Simulation summary

## otherwise clean GaSb(110), reaction Cl* + H* → HCl(g) (recombinative desorption) at two top atoms that face each other across a trough (Ga-Cl and Sb-H), 1.58 nm² cell
r2SCAN+rVV10 results
Bader charge of the reacting Ga atom at the transition state: 0.51 e
Bader charge of the reacting Sb atom at the transition state: -0.31 e
Bader charge of the reacting H atom at the transition state: 0.18 e
Bader charge of the reacting Cl atom at the transition state: -0.51 e

## clean β-Ga₂O₃(010) surface, etch step Cl2(g) → Cl (on 1 O) + Cl (on 2 Ga), with the surface's O-Ga formed (Cl2 breaking its Cl-Cl bond), 1.37 nm² slab model
r2SCAN+rVV10 results
remark: the surface is metastable, as it has a lower form; charges from the smooth valence density
Bader charge of the reacting Ga atom at the transition state: 1.85 e
Bader charge of the reacting O atom at the transition state: -1.04 e